First-principles data

compound	space group	case	method	remark	result	lab value
Pb4O2SBr2	C2/m	sheet, 1 layer	HSE	-	electron band mass 0.33 m_e	-
W₂MoS₄Te₂	No. 8	two-dimensional structure, 1 layer thick	r²SCAN+D3(BJ)	doubtful	VBM depth below vacuum 4.83 eV	-
VPO₅	No. 129	two-dimensional structure, 2 monolayers	LDA	-	cleavage energy 0.48 J/m^2	-
ordered Si₀.₅Ge₀.₅	No. 36	point defect As(Ge) (next to 3 Ge and 1 Si), substitution level 1/18	HSE	-	calculated maximum bandgap in the neighbourhood of the Fermi energy 0.660 eV; calculated HOMO-LUMO gap 0.000 eV	Si0.5Ge0.5 (alloy, amorphous): optical gap 1.45 eV (film, hydrogenated a-Si,Ge:H, about 50 at.% Ge, glow discharge, Tauc plot)
Mg₂TeCl₂	No. 12	-	rev-vdW-DF2	-	atomic volume 24.3 Å^3/atom	-
Nb4InGaB2	P-6m2	neutral B vacancy, 32-atom cell, from the pure elements	rev-vdW-DF2	doubtful: it includes the strain energy of another functional's geometry	defect formation energy 3.14 eV	-
ScSeCl	-	sheet	HSE	-	calculated maximum bandgap in the neighbourhood of the Fermi energy 2.409 eV; calculated HOMO-LUMO gap 2.409 eV	-
FeCo₃N₄	No. 215	-	PBEsol+DMFT	-	maximum long-time d-shell magnetic moment in the paramagnetic phase 0.302 μB; maximum instantaneous local moment of a d shell 1.874 μB; QP mass enhancement 1.492	-
B₃P₂Sb	No. 156	point defect V(B)× (site 5 of 6), 48 atoms per supercell, pure elements as reference	OFR2	doubtful: it includes the strain energy of another functional's geometry	defect formation energy 3.12 eV	-
NaCl-type PuTe	-	-	GGA-PBEsol	-	a-axis length 6.172 Å; calculated density 10.50 g/cm3; nearest-neighbor distance averaged over all atoms 3.086 Å; min. internuclear distance 3.086 Å	a = 6.151 Å, density 10.33 g/cm³ (NaCl type, X-ray density)
Ti₄RhPd	No. 123	-	r²SCAN	-	formation energy -0.57 eV per atom	-
RuRhFe2P4	Pm	-	GGA-PBEsol	-	bulk modulus 228 GPa	-